crystal  symmetry  case  functional  remark  result
SiH2N(CH3)2* on Co/Si-terminated CoSi(100)  -  -  optB88-vdW//rev-vdW-DF2  the same calculation in rev-vdW-DF2 missed its lab check  formation energy relative to CH4(g), NH3(g), SiH4(g) and H2(g) -0.32 eV
interstitial H near the interface of HfO2 on In-terminated InP(001)  -  0.1 Å into the amorphous HfO2 from interface 2, the lower cation-terminated (001) face of InP against HfO2, bonded to 1 O at charge +1, bonded to 1 O at charge -1  HSE06  one site in one model; one charge is only metastable; the H stays a proton, with its electrons on the stack's own atoms; this method missed its lab check  E_T,vert(0→+1) − E_V(InP) 1.27 eV; reorganisation energy released in charge state +1 after vertical charge transition from 0 0.57 eV; ΔQ between the relaxed geometries of charge states +1 and 0 6.0 amu^½ Å
amorphous In-Ga-Zn oxide (In:Ga:Zn = 1:3:2)  -  O atom (bonded to 2 Ga and 1 Zn at 1.81 to 2.07 Å) (the lower in coupling of 2 such), defect-free, quenched sample 7  HSE06 on r2SCAN geometries  such values missed their lab check; a learned potential made the glass  electric quadrupole coupling constant C_Q of the O-17 nucleus 4.08 MHz
amorphous InGaZnO_x (In/Ga/Zn molar ratio 3/1/2)  -  Ga atom (bonded to 4 O at 1.80 to 1.88 Å), defect-free, quenched sample 5  LAK on r2SCAN geometries  such values missed their lab check; a learned potential made the glass  gallium-71 quadrupolar coupling C_Q 15.4 MHz
aqueous cleavage of the Ge-N bond of Ge(OH)3-NHGeH3 (a cluster model of germanium oxynitride) by OH⁻  -  3 further explicit waters, etchant at 1 mol/L, associative path  LC-ωPBE-D3(BJ)/SMD//B3LYP-D4  this method missed its lab check; the change with temperature is unreliable  log10 of the Eyring rate constant per bond (s⁻¹) at 80 °C and 1 M etchant 5.4
amorphous InGaZnO4 of low density (5.24 g/cm³)  -  In atom (with a share of the trapped electrons; neighbours O at 2.09, 2.19, 2.21 and 2.57 Å; nearest metal In at 2.74 Å; 1.56 Å from the defect) at an O vacancy holding one H (charge -1; as H on metal; the missing O was bonded to 2 In and 1 Ga; nearest metals In at 1.6 Å, In at 2.0 Å, In at 2.9 Å, In at 3.5 Å and Ga at 3.5 Å)  r2SCAN ΔSCF  not checked against measurements; a learned potential made the glass; metals trap two of the electrons, and in HSE06 such forms are almost never as stable as charge +1; without the cell's charged background, about 0.2 eV higher per unit of positive charge  XPS chemical shift ΔE_b of the In 3d level relative to its mean in the defect-free film -0.24 eV
adsorbate-free Cu(111)  -  Cl atom (in CCl2; bonded to C, and to Cu of the surface; one of 2 alike) of reacted CCl4 (split into CCl2 (on Cu) and 2 × Cl (on Cu)), coverage 1.14 per nm²  RPBE ΔSCF on r2SCAN+rVV10 geometries  its lab check passed, but had no case like this; other products may be lower  Cl 2p3/2 XPS peak position on a Fermi-referenced binding-energy scale calibrated with one measured line 199.66 eV
indium(III) phosphide  F-43m, No. 216  periodically ordered alloy containing 1 Ga_In per 4 In lattice sites, neutral In3GaP4 cell of symmetry P-43m, in shear on (111) along [11-2], other stresses relaxed  r²SCAN  -  relative volume change at 42% shear strain -6.0 %; relative volume change at 45.5% shear strain -7.2 %
polar orthorhombic (Pca21) Hf0.5Zr0.5O2 with Bi on 12.5% of the cation sites and compensating vacancies on 3.12% of the O sites  -  stress-free, one quasi-random Hf14Zr14Bi4O62 cell  LDA  -  orientationally averaged static dielectric constant, clamped cell 25.7; static relative permittivity ε_r along the long axis a at constant strain 22.5; static dielectric constant along b at fixed strain 26.6; static dielectric constant along the polar c axis at fixed strain 28.0
clean Si0.5Ge0.5(001)-2×1  -  band of the bend of SiH bonded to Ge and two Si (2 modes per cell) at the reacting site after the step AsH3(g) → AsH2* + H* (at the two atoms of one dimer (bare Si and bare Si)), 2.5 nm² cell  rev-vdW-DF2  the product may have lower forms  harmonic band position averaged over modes with intensities as weights 588 cm^-1
aqueous conversion of [Sn(C6H4O2)(OH)2(H2O)2] (octahedral, singlet, ligand bound by 2 phenolic O) to [Sn(C6H4O2)(OH)2(H2O)] (trigonal bipyramidal, singlet, ligand bound by 2 phenolic O)  -  balanced by liquid water; ligand, in any protonation state: catecholate  ωB97M-V/SMD//B3LYP-D4 with no outer waters  not checked against measurements  standard Gibbs free energy change at 25 °C 18.0 kJ/mol
gas-phase dissociative electron attachment e⁻ + HfI(NMe2)2 → Hf(NMe2)2⁻ + I  -  -  ωB97M-V//ωB97X-D3(BJ)  not checked against measurements; includes a large, rough spin-orbit shift  reaction threshold energy from thermochemistry at 0 K 3.68 eV
gas-phase reaction InMe2(NHtBu) → InMe2 + NHtBu  -  -  a collision-limit estimate on ωB97M(2)//PBE0-D3(BJ)  not checked against measurements  log10 of the upper-bound first-order rate constant (s⁻¹) in the high-pressure limit at 200 °C -13.5; log10 of the upper-bound first-order rate constant (s⁻¹) in the high-pressure limit at 300 °C -7.6; log10 of the upper-bound first-order rate constant (s⁻¹) in the high-pressure limit at 400 °C -3.5
CCHCHC* → 2 CHC* on Si-terminated NbSi2(10-12)  -  -  rev-vdW-DF2  this method missed its lab check  activation energy from the adsorbed reactant 1.58 eV
single oxygen vacancy with an added NH unit near the amorphous HfO2/amorphous In2O3 heterointerface  -  0.6 Å into the amorphous In2O3 from interface 1  HISS  one site in one model; shallow levels aren't counted; the passivant doesn't stay bonded at the defect; includes a wider rearrangement of the stack  stable charge state at the VBM of amorphous In2O3 4 e; most stable charge state when E_F lies at the CBM of a-In2O3 0.00 e
hafnon (hafnium orthosilicate)  -  titanium replacing silicon (Ti_Si)  DD-RSH-CAM  the carriers may be the host's own; a charge may not be stable; this method missed its lab check  highest stable charge q 2 e; q_min (lowest stable charge state) -2 e
gaseous Zn(CH3CH(CH3)O)(C2H5)  -  -  ωB97X-D3(BJ)  -  molecular dipole moment 1.41 D
Ta(HI)N adsorbed on N-terminated ε-TaN(10-11)  -  -  r2SCAN+rVV10//rev-vdW-DF2  the same calculation in rev-vdW-DF2 missed its lab check  ΔE_form (ref. Ta(s), HI(g), NH3(g), H2(g)) -1.22 eV
CHC(O)CHC(C)O* + O* → CC(O)CHC(C)O* + OH* step on the (111) surface of Mo  -  -  harmonic transition-state theory on rev-vdW-DF2  this method missed its lab check on barriers  log10 of the forward rate constant in s⁻¹ at 200 °C, per site at unit coverages 1.8; log10 of the forward rate constant in s⁻¹ at 300 °C, per site at unit coverages 3.8; log10 of the forward rate constant in s⁻¹ at 400 °C, per site at unit coverages 5.2; base-10 logarithm of the per-site reverse rate constant in s⁻¹ at 300 °C and unit coverages 9.5
α-quartz silicon dioxide  P3221, No. 154  carbon–vacancy complex (C_Si–V_Si), charge -3, spin 1/2, about C1 symmetry, nucleus: Si with 4 O at 1.60 to 1.62 Å, part of the defect, 4.0 Å from the atom with the most spin  HSE06  HSE06, which gave the structure, may spread the hole too far; the isotropic part lacks core polarization  eigenvalue of A(²⁹Si) closest to zero 0.20 MHz; intermediate-magnitude principal value of the ²⁹Si hyperfine tensor 0.28 MHz; silicon-29 hyperfine interaction along the principal axis of strongest coupling -0.39 MHz
fluorinated (111) surface of cubic bixbyite In2O3, 3.4 F atoms/nm²  -  reaction In(NH3)* + NH3(g) → In(NH3)2* at a top In atom (originally bonded to 3 O and 3 F), 1.78 nm² cell  rev-vdW-DF2//r2SCAN+rVV10  not checked against measurements; a state may be metastable  ΔE_uptake of the ligand 0.87 eV
amorphous InGaZnO_x (In/Ga/Zn molar ratio 4/1/1)  -  10 non-hydroxyl O atoms (those within 4 Å of the defect) at interstitial H (charge +1; as a hydroxyl; nearest metals Zn at 2.3 Å, In at 2.6 Å, Ga at 2.7 Å, In at 2.7 Å and In at 2.9 Å)  r²SCAN  not checked against measurements; a learned potential made the glass; includes a lasting rearrangement of the glass; without the cell's charged background, about 0.2 eV higher per unit of positive charge  initial-state ⟨E_B(defect) − E_B(no defect)⟩ for the O 1s level of the same atoms 0.27 eV
adsorbate-free anatase TiO2(101)  -  reaction Hf(NMe2)4 → Hf(NMe2)3* + NMe2* (dissociative adsorption), 1.16 nm² cell  rev-vdW-DF2//r2SCAN+rVV10  not checked against measurements  pre-reaction adsorption energy, negative when bound -2.94 eV; reaction energy relative to the separated reactants -2.38 eV; product energy referenced to the separated reactants, at the energetically preferred site found -2.87 eV
ruthenium in place of an zirconium atom in amorphous Ru50Zr50  -  mean over sites  PBEsol on r2SCAN geometries  the same calculation in r2SCAN missed its lab check; a learned potential made the glass; only 1 site gave a value; sites were chosen for an easy hop of the host's atom  ΔE_a vs Zr self-diffusion, vacancy hop (barrier difference − binding) 0.51 eV